{"formula": "Ba2PbO4", "sg": "Pbam", "xc": "r2SCAN+D3(BJ)", "hole effective mass (harmonic mean over directions) [m₀]": 1.792}
{"formula": "Ti2O3", "sg": "R-3m", "case": "at 6 GPa", "xc": "B3PW91", "remark": "doubtful: the step to a band edge, which was taken from another method's bands, may not hold here", "calculated minimum direct band gap [eV]": 2.278}